## La3In2Ga (P-3m1), (10-10) surface, 4.7 Å film
r²SCAN results
workfunction: 2.99 eV

## Pb3Sn2SeTe4(100) surface (No. 139), 8.9 Å slab
PBEsol results
valence band maximum below the vacuum level: 4.40 eV

## Sn2STe (No. 26), Sb-for-Te substitution, site fraction 1/8
HSE06 results
calculated electronic gap between occupied and empty levels: 0.000 eV

## ZrCu6Ga6 (No. 12), neutral missing Ga atom (site 1 of 3), 26-atom supercell, elemental reference states
r²SCAN results
E_f: 1.72 eV

## orthorhombic SrNbO3(001) surface, 11.3 Å slab
r²SCAN results
nearest-neighbor distance averaged over all atoms: 2.088 Å
film thickness t from the outermost nuclear positions: 10.48 Å
separation of the closest pair of atoms: 1.840 Å

## Sc3In2AlN6 (No. 10), neutral missing In atom, 24 atoms per supercell
DD-r2SCANH results
remark: doubtful: the moment doesn't fit the electron count, so bands are partly filled on this k-mesh
calculated max. energy gap near EF: 0.962 eV
calculated electronic gap between occupied and empty levels: 0.000 eV
total spin magnetic moment of the cell: 2.75 Bohr magnetons
maximum local spin moment: 0.525 Bohr magnetons

## GaAl2N2P (No. 156), neutral P interstitial, 24 atoms per supercell
r2SCAN+SOC results
density of states N(E) averaged over approximately EF ± 0.4 eV: 0.072 states/eV per atom

## Au3Sn2Ge2 (C2/m), (110) surface, 11.3 Å film
HSE06 results
workfunction: 4.43 eV

## NiTa2S6, neutral missing S atom (next to 1 Ni and 2 Ta) in a sheet, 27 atoms per supercell
r²SCAN results
workfunction: 5.73 eV

## Cr7Se8 (C2/m), Br substituting for Se (site 1 of 3), 1 in 16
PET-OMat-S (machine-learned potential) results
substitutional energy: 0.63 eV

## MgAlGaGeN4 (No. 46)
WC results
calculated VBM–CBM gap: 0.65 eV

## L12 TiPd3 (Pm-3m), Fe substituting for Ti, 1 in 8
r²SCAN results
a-axis length: 3.889 Å
mean distance between the dopant and its 12 nearest neighbours: 2.755 Å
per-atom volume change ΔV/V0: -0.307 %

## SrMg4AgZn2 (No. 166)
r2SCAN-L results
remark: doubtful: it includes the strain energy of another functional's geometry
formation energy per atom: -0.07 eV atom⁻¹

## Mg2IrSi2 (No. 127), neutral Si interstitial, 40 atoms per supercell
HSE06 results
density of states N(E) averaged over approximately EF ± 0.4 eV: 0.139 states/eV per atom

## W2Mo3S9Se, sheet
HISS results
calculated max. energy gap near EF: 2.249 eV
calculated electronic gap between occupied and empty levels: 2.249 eV

## Pd2Zn5 (P4/mbm)
r²SCAN results
density of states N(E) averaged over approximately EF ± 0.4 eV: 0.344 states/eV per atom

## Ba4Sr4Ca5(100) surface (No. 87), 14.8 Å slab
vdW-DF2 results
remark: doubtful: it includes the strain energy of another functional's geometry
surface energy σ: 0.33 J m⁻²

## Co2Si (Pnma)
LDA results
density of states N(E) averaged over approximately EF ± 0.4 eV: 1.011 states/eV per atom
degree of spin polarisation around EF: -8.29 %
maximum local spin moment: 0.367 Bohr magnetons

## SrNiGa3 (No. 107), Si-for-Ga substitution (6-fold site), dopant: Si, 6.67%
HSE06 results
density of states N(E) averaged over approximately EF ± 0.4 eV: 0.380 states/eV per atom

## BaSi6 (No. 63), Ga-for-Si substitution (site 2 of 3), site fraction 1/36
PBEsol results
substitutional energy: -0.30 eV

## FeCo2Ni4 (No. 160)
MACE-MPA-0 (machine-learned potential) results
remark: without LO-TO splitting
maximum zone-center phonon frequency (no LO-TO splitting): 269 cm^-1

## Ag3MnF7(010) surface (No. 8), 10.6 Å slab
PBEsol+DMFT results
maximum dynamically screened moment of a d shell in the paramagnetic state: 2.958 Bohr magnetons
maximum instantaneous local moment of a d shell: 3.080 Bohr magnetons

## Cd4SnS4Se (No. 8), neutral missing Cd atom (site 4 of 4), 30-atom supercell, elemental reference states
PBEsol results
E_f: 1.10 eV

## ScAuIn (No. 189)
SOGGA results
remark: doubtful: it includes the strain energy of another functional's geometry
formation energy per atom: -0.69 eV atom⁻¹